Computed values

| compound | space group | theory | remark | top optical phonon [cm-1] |
|---|---|---|---|---|
| hexagonal GaInO3 | - | B3LYP | without LO-TO splitting | 657 |
| Ta2SrO6 | Pnma | r²SCANh | without LO-TO splitting | 925 |
| MoMg3N4 | Pmn2_1 | r²SCANh | without LO-TO splitting | 901 |
| TaCu3Te4 | P-43m | r²SCAN+rVV10 | without LO-TO splitting | 226 |
| ZrLa2O5 | Pnma | hybrid DFT (HSE06) | without LO-TO splitting | 747 |
| Ta2MgBa3O9 | P-3m1 | hybrid DFT (HSE06) | without LO-TO splitting | 826 |
| CdTi2O5 | Cmcm | DFT (r2SCAN) | without LO-TO splitting | 969 |
| BaFe2O4 | Cmc21 | r²SCAN+U | without LO-TO splitting | 777 |
| Mg5Se4S | I-4m2 | HSEsol | without LO-TO splitting | 369 |
| Li2SiSe3 | Cmc2_1 | r²SCAN+D4 | without LO-TO splitting | 477 |
| ErNaF4 | I4_1/amd | PBE0 | without LO-TO splitting | 476 |
| NaNbO3 | R3c | r²SCANh | without LO-TO splitting | 935 |
| thortveitite-type In2Ge2O7 | C2/m | hybrid DFT (HSE06) | without LO-TO splitting | 1030 |
| TaLi3O4 | P2/c | r²SCANh | without LO-TO splitting | 821 |
| Na8Si7O18 | R-3m | DFT (r2SCAN) | without LO-TO splitting | 1122 |
| Cd2Ge7O16 | P-4b2 | hybrid DFT (HSE06) | without LO-TO splitting | 901 |